With DFT (r2SCAN), we obtain for the (110) orthorhombic Rb$_2$Se$_2$Te surface (Cmc2$_1$) (6.3 Å thick film) an ionization potential of 3.83 eV.
Calculations on the (100) tetragonal PSe$_3$Sn$_4$ surface (I4/mmm) (5.8 Å thick film) with DFT (LDA) yield a work function of 4.76 eV.
Calculations on the (110) tetragonal Cl$_2$FRb surface (P4/mmm) (14.0 Å thick film) with DFT (r2SCAN) yield an ionization potential of 6.46 eV.
With revM06, we obtain for rhombohedral BeCdS$_4$Zn$_2$ (R3m) a theoretical widest gap near the Fermi level of 4.405 eV and a theoretical gap between filled and empty levels of 4.405 eV.
Calculations on a neutral La interstitial in LaPd4Zn (Cmmm) (36-atom cell) with DFT (r2SCAN) yield a largest shift of a host atom of 1.632 Å.
Calculations on the (100) tetragonal CuNbPtRh surface (I$\bar{4}$m2) (7.8 Å thick film) with PET-MAD-S 1.6 (machine-learned potential) yield a surface energy of 2.52 J/m2.
With r2SCAN+rVV10, we obtain for a neutral W vacancy (site 1 of 2) in W2MoVTe8 (P3m1) (36-atom cell, from the pure elements) a formation energy of 3.17 eV.
Calculations on the (001) surface of Ir5Rh4 (Immm) (5.7 Å film) with HISS yield a theoretical band gap of 0.00 eV.
Calculations on a neutral H interstitial in monoclinic Mg$_{12}$Nd (C2/m) (26-site supercell) with DFT-PBEsol yield a largest shift of a host atom of 0.081 Å.
Calculations on orthorhombic CoGeLaPbSi (Imm2) with DFT (r2SCAN) yield a transverse speed of sound in a polycrystal of 2.357 km/s and an elastic Debye temperature of 285.0 K.
With DFT (r2SCAN), we obtain for Mg2Zn3S5 (Imm2) a formation energy of -1.25 eV/atom.
Calculations on monoclinic Co$_5$Mg$_2$Ru$_3$Zr$_6$ (Pm) with DFT (r2SCAN) yield a density of states within about 0.4 eV of the Fermi level of 0.467 states/eV per atom, a spin polarisation near the Fermi level of 16.48 %, a largest spin moment on one atom of 1.254 μB and an energy of mixing from MgZr3Ru4 and MgZr3Co4 in the R-3m structure of 13.04 meV/atom.
With sX-LDA, we obtain for the (100) tetragonal As$_2$CaY$_2$ surface (P4/mbm) (3.9 Å thick film) (remark: doubtful: this k-mesh is coarse for a metal) a work function of 3.39 eV.
Calculations on monoclinic Ge$_4$Ir (C2/c) with WC yield a density of states within about 0.4 eV of the Fermi level of 0.318 states/eV per atom.
With PET-MAD-S 1.6+D3(BJ) (machine-learned potential), we obtain for As substituting for Se (6-fold site) in Sc2Se3 (R-3m) (1 in 21) a substitution energy of 1.46 eV.
With hybrid DFT (HSE06), we obtain for the (100) surface of SrRuIrSi2 (I-4m2) (10.4 Å film) (remark: doubtful: it includes the strain energy of another functional's geometry) a surface energy of 1.93 J/m2.